DFT results

1. tetragonal TaP (I4<sub>1</sub>md, no. 109), +3% biaxial strain in the (100) plane: vdW-DF-cx atomic volume 16.2 Å³ per atom
2. rhombohedral HfTa<sub>3</sub>C<sub>3</sub>Si (R3m, no. 160): r2SCAN atomic volume 12.9 Å³ per atom
3. hexagonal ordered Si<sub>0.5</sub>Ge<sub>0.5</sub> (P-6m2, no. 187): HSE06 calculated minimum direct energy gap 1.178 eV
4. Pd2NiSn (P4/mmm): HSEsol calculated electronic band gap 0.00 eV
5. HfO6SnZr (P3m1): PBEsol ΔH<sub>f</sub> -2.89 eV atom⁻¹
6. trigonal ordered HfSe<sub>1.8</sub>Te<sub>0.2</sub> (P3m1, no. 156), -1% biaxial strain in the (0001) plane: HSE06+D3(BJ) calculated electronic band gap 0.00 eV
7. orthorhombic AgZn<sub>5</sub> (Cmmm, no. 65), -2.25% uniaxial strain along [010]: HSE06 atomic volume 15.2 Å³ per atom
8. Ti3Si5C8 (P3m1): r2SCAN average electron effective mass 0.53 m_e
9. hexagonal LaZnP (P6<sub>3</sub>/mmc, no. 194): r2SCAN atomic volume 20.9 Å³ per atom
10. LaNiRuGe2 (I-4m2): PBEsol atomic volume 17.6 Å³ per atom
11. CO<sub>2</sub>-III: LDA (remark: doubtful: it includes the strain energy of another functional's geometry) energy relative to the Pa-3 phase 8.44 meV per atom
12. trigonal NbVInC (P-3m1, no. 164): r2SCAN calculated electronic band gap 0.00 eV